Computed values

crystal, case, functional, remark, RA_doped − RA_clean [fΩ m²], RA product [fΩ m²], R̄ (incident from (1 -4 0) grain) [%], R̄ (incident from (-10 -2 7) grain) [%], G/A (Landauer) [×10¹⁵ S/m²]
interstitial O at the asymmetric 48.9° grain boundary (1 -4 0)/(-10 -2 7) (Σ51) in bcc Mo, "site ranked 49 of 121 from the most stable by a learned potential, 0.81 solute atoms per nm²", r²SCAN + Landauer transport, this method missed its lab check on pure metals' clean boundaries, -0.012, 1.01, 56.1, 53.9, 0.5461